DFT results

Sc$_{3}$SbO$_{7}$ [C222$_{1}$, no. 20] by r2SCAN meta-GGA → oxygen 2p occupation number per atom 5.0, occupied O 2p band center relative to the valence band maximum -2.44 eV
TiPuNa$_{2}$Se$_{4}$ [P2/m, no. 10] by r2SCAN meta-GGA → plutonium 6d occupation number per atom 2.2, plutonium 5f occupation number per atom 5.3, barycentre of the filled part of the Pu 5f band referenced to the Fermi energy -1.40 eV, titanium 3d occupation number per atom 2.6, barycentre of the filled part of the Ti 3d band referenced to the Fermi energy -2.01 eV, selenium 4p occupation number per atom 4.7
Cu$_{6}$La$_{2}$CaBa$_{3}$O$_{13}$ [Cm, no. 8] by r2SCAN+U → copper 3d occupation number per atom 9.2, occupied Cu 3d band center relative to the valence band maximum -3.90 eV, oxygen 2p occupation number per atom 5.1, occupied O 2p band center relative to the valence band maximum -2.44 eV
PaI4 [C2/c] by r2SCAN+rVV10 → protactinium 6d occupation number per atom 2.4, protactinium 5f occupation number per atom 1.8, occupied Pa 5f band center relative to the valence band maximum -0.84 eV, iodine 5p occupation number per atom 5.1, occupied I 5p band center relative to the valence band maximum -2.58 eV